## IrPt<sub>3</sub>Ni<sub>3</sub>(10-11) surface in #148, 11.0 Å film
HISS results
net spin moment: 0.84 μ_B/atom

## V<sub>6</sub>AlSn in #200
DFT (PBEsol) results
net spin moment: 0.16 μ_B/atom

## Co<sub>3</sub>Si(001) surface in #63, 3.6 Å film
HSE06 hybrid DFT results
net spin moment: 1.26 μ_B/atom

## MnFeGa(110) surface in #107, 3.7 Å film
r2SCAN meta-GGA results
net spin moment: 2.32 μ_B/atom

## MgZnV<sub>2</sub>O<sub>6</sub> in #38
TM results
net spin moment: 0.20 μ_B/atom

## L12 PtNi<sub>3</sub>(111) surface in #221, 6.2 Å film
HSE06 hybrid DFT results
net spin moment: 0.83 μ_B/atom

## MgCoCuO<sub>3</sub> in #31
HSE06 hybrid DFT results
remark: doubtful
net spin moment: 0.67 μ_B/atom

## AuCoF<sub>6</sub> in #2, sheet, 3 layers
rMS-RPBEl results
net spin moment: 0.50 μ_B/atom